When GaLiO6Ti2 in Cm is calculated with r2SCAN, the density is 4.43 g/cm³, the energy above competing phases is 27 meV/atom and the cohesive energy is 5.95 eV/atom.
We ran r²SCAN+rVV10 on Ba2SrLaZr2Ti2N8 in P4mm and found that its density is 5.79 g/cm³, its energy above competing phases is 82 meV/atom, its cohesive energy is 6.02 eV/atom and its states at Fermi level is 0.24 per eV per atom.
When AsCuLiP3 in P-1 is calculated with r²SCAN+rVV10, the density is 3.79 g/cm³, the energy above competing phases is 4 meV/atom and the cohesive energy is 3.54 eV/atom.
When Ga2GeN4Zn in I-42m is calculated with r²SCAN+rVV10, the density is 6.14 g/cm³ and the cohesive energy is 4.42 eV/atom.
When Ag2CdNiO4 in P2/c is calculated with r²SCAN+U, the density is 7.23 g/cm³ and the energy above competing phases is 61 meV/atom.
When TlLa2NbMo2O12 in P4/nbm is calculated with r2SCAN, the density is 5.92 g/cm³, the energy above competing phases is 39 meV/atom and the cohesive energy is 6.16 eV/atom.
When GeHfO6Sn in P4_2nm is calculated with r2SCAN, the density is 7.61 g/cm³, the energy above competing phases is 78 meV/atom and the cohesive energy is 5.82 eV/atom.
We ran r2SCAN on BeO2Zn in P-4m2 and found that its density is 4.86 g/cm³ and its cohesive energy is 4.94 eV/atom.